DFT results

alpha-quartz SiO2, C-for-O substitution (C_O), charge +1, spin 1/2, about C1 symmetry, nucleus: O with 2 Si at 1.61 Å, 2.84 Å from the atom with the most spin
functional: PBEsol on HSE06 geometries
remark: this charge is never the stable one
Fermi contact hyperfine coupling a_iso of ¹⁷O: -8.75 MHz
¹⁷O dipolar hyperfine coupling T (A∥ = a_iso + 2T): -4.26 MHz
nuclear quadrupole coupling constant of ¹⁷O: -4.98 MHz
N↑ − N↓ in the atom's Voronoi cell: 0.026 electrons